We ran r2SCAN with independent particles and G0W0's gap, where absorption reaches 1 per μm on Mg2Ti3O8 in P-1 (gap: G0W0, wavelength: 589, thickness: 500) (remark: by direct transitions alone, 0.17 eV above the indirect gap) and found that its E(α = 1 μm⁻¹) is 5.67 eV.

When DyHS in P63/mmc, hexagonal is calculated with r2SCAN+rVV10 with independent particles and HSE06's gap, where absorption reaches 1 per μm, the E(α = 1 μm⁻¹) is 2.91 eV.

When InS in R-3m, rhombohedral is calculated with r2SCAN+rVV10 with independent particles and HSE06's gap, where absorption reaches 1 per μm, the E(α = 1 μm⁻¹) is 1.68 eV.

We ran r2SCAN+rVV10 with independent particles and HSE06's gap, where absorption reaches 1 per μm on AlGa2LiTe3 in P2/c, monoclinic (remark: 0.53 eV above the gap) and found that its E(α = 1 μm⁻¹) is 1.26 eV.

We ran r2SCAN with independent particles and G0W0's gap, where absorption reaches 1 per μm on Mg2Cd3Se5 in I-4m2 and found that its E(α = 1 μm⁻¹) is 2.71 eV.

When Ga2Ge2SeTe in R3m, rhombohedral is calculated with r2SCAN+D4 with independent particles and HSE06's gap, where absorption reaches 1 per μm, the E(α = 1 μm⁻¹) is 1.01 eV.

When CF20In5N2O4Ta5 in P4/nmm, tetragonal (gap: HSE06, wavelength: 589, thickness: 500) is calculated with r2SCAN with independent particles and HSE06's gap, where absorption reaches 1 per μm, the E(α = 1 μm⁻¹) is 3.96 eV.

When O4VW in P-1, triclinic (gap: HSE06, wavelength: 633, thickness: 200) is calculated with r2SCAN+U with independent particles and HSE06's gap, where absorption reaches 1 per μm (remark: by direct transitions alone, 0.14 eV above the indirect gap), the E(α = 1 μm⁻¹) is 1.37 eV.

We ran r2SCAN+U with independent particles and r2SCAN+U's gap, where absorption reaches 1 per μm on Cr3O12Rh2 in R-3, rhombohedral and found that its E(α = 1 μm⁻¹) is 1.15 eV.

We ran an independent-particle absorption spectrum (r2SCAN, shifted to HSE06's gap) on S8ThW6 in R-3, rhombohedral (remark: by direct transitions alone, 0.14 eV above the indirect gap) and found that its E(α = 1 μm⁻¹) is 1.48 eV.

We ran r2SCAN+U with independent particles and r2SCAN+U's gap, where absorption reaches 1 per μm on CrFeO3 in R3c, rhombohedral and found that its E(α = 1 μm⁻¹) is 2.26 eV.

We ran r2SCAN with independent particles and r2SCANh's gap, where absorption reaches 1 per μm on N4O8Ta4TiZr in P-1, triclinic (gap: own, wavelength: 589, thickness: 500) (remark: by direct transitions alone, 0.25 eV above the indirect gap) and found that its E(α = 1 μm⁻¹) is 3.63 eV.